1. monoclinic LaInZnTe3 (P21/m): HSE06 formation enthalpy -0.98 eV per atom
2. B20 PtAl: PET-OMat-S (machine-learned potential) formation enthalpy -1.05 eV per atom; vs observed: formation enthalpy -47.95 kcal/mol (298 K)
3. MgHf4N5, (001) slab, roughly 9 Å in thickness, a {100} face of the cubic parent, outermost magnesium substituted with calcium: HSE06 (remark: doubtful: this k-mesh is coarse for a metal) electron work function 1.56 eV
4. rhombohedral Pt3Ag4 (R3), Mg on the Ag site (site 1 of 2), 1 out of 16: PBEsol substitution energy -1.59 eV
5. rhombohedral Nb2Mn3Pt (R-3m), Pd on the Pt site, 1 out of 4: HSE06 (remark: doubtful: the cell isn't fully relaxed) substitution energy 0.92 eV
6. tetragonal AgIn4 (I4/m), (100) slab, 3.4 Å thick layer: PBEsol surface formation energy 0.62 J/m2
7. orthorhombic ZrNb2Mo2 (Cmcm), (001) slab, 9.3 Å thick layer: HSE06 (remark: doubtful: it includes the strain energy of another functional's geometry) surface formation energy 2.33 J/m2
8. orthorhombic Nb11W (Immm): PET-OMat-S (machine-learned potential) Voigt–Reuss–Hill shear modulus 13.71 GPa, polycrystalline Young's modulus (Hill) 40.11 GPa, Poisson's ratio (Voigt–Reuss–Hill average) 0.462, longitudinal wave velocity of the polycrystalline aggregate 4.603 km/s, transverse elastic wave velocity in the polycrystal 1.219 km/s, θ_D from elastic constants 157.8 K
9. double perovskite Ca2FeOsO6, Nb on the Os site, 1 out of 4: TM (remark: doubtful) total spin moment per cell 7 Bohr magnetons, maximum local spin moment 1.804 Bohr magnetons
10. tetragonal Nb2Ni (I4/mcm), (100) slab, 6.2 Å thick layer: LDA electron work function 3.85 eV
11. orthorhombic MoPt2Ge3 (Pmc21), (110) slab, 10.1 Å thick layer: PBEsol calculated band-gap energy 0.00 eV
12. layered perovskite Sr2RuO4, Y on the Sr site, 1 out of 10: r2SCAN density of states N(E) averaged over approximately E_F ± 0.4 eV 0.461 states/eV per atom
13. orthorhombic CsYbI3 (Pnma), (100) slab, 8.6 Å thick layer: PBEsol ionisation energy 3.42 eV
14. tetragonal BeZnSn2As4 (I-4): PBEsol calculated maximum gap around the Fermi energy 0.390 eV, calculated energy separation between the highest filled and lowest empty states 0.390 eV
15. ZnGa3Al12 (P4/mmm): PBEsol (remark: doubtful) density of states N(E) averaged over approximately E_F ± 0.4 eV 0.428 states/eV per atom
16. CsRbNa4Ag6P4 (P2/m): PBEsol formation enthalpy -0.29 eV per atom